Computed values

MoNi2Si3 in R3m, Re substituting for Mo, 1 in 4 by BEEF-vdW (remark: doubtful: it includes the strain energy of another functional's geometry) -> energy of substitution 0.61 eV
BaCoO₆SrU in F4̄3m by PBEsol+SOC -> net magnetization 0.30 Bohr magnetons per atom
Ge₂Nb₃SiTi₃ in P6̄2m by PET-OMAD-S (machine-learned potential) -> incompressibility 153 GPa
NiPdSb₂Sr(100) in P4/nmm, 9.0 Å film by LDA (remark: doubtful: it includes the strain energy of another functional's geometry) -> surface energy per unit area 0.97 J/m2
Al₂Co₃Ti(010) in Cmmm, 6.1 Å film by BEEF-vdW -> calculated energy band gap 0.00 eV
CrV, (010)-cut slab, about 10 Å thick ({110} on the underlying cubic axes), with W for the outermost Cr by r2SCAN -> density of states within about 0.2 eV of the Fermi energy 0.732 states/eV per atom
HfSiTi in P31m, neutral Si vacancy (next to 6 Hf and 3 Ti), 27-atom cell by PBEsol+DMFT -> largest persistent d-electron local moment in the paramagnet 0.166 μB, maximum equal-time d-shell moment 1.646 μB
BNiRh₂Sc in P4/mmm, Mn-for-Rh substitution, 1 in 12 by HSE06 -> density of states within about 0.4 eV of the Fermi energy 0.146 states/eV per atom, spin polarisation near the Fermi level -36.29 %, net spin magnetisation per cell 2.289 μB, largest local magnetic moment (spin contribution) 2.913 μB
LaO₈ScTa₂ in P2 by PBEsol (remark: doubtful) -> hole effective mass (harmonic mean over directions) 1.613 m_0
AgAlSSe in I2₁2₁2₁ by PBEsol (remark: doubtful: the cell is unstable against strain in DFT) -> incompressibility 67 GPa
IrMgSc₂ in Fm3̄m, Mn-for-Sc substitution, 1 in 16 by r2SCAN -> energy of substitution 0.82 eV
F₆KRb₂Y in P2₁/c by GW (G₀W₀@r2SCAN) -> calculated maximum gap around the Fermi energy 10.22 eV, calculated ε(lowest unoccupied) − ε(highest occupied) 10.22 eV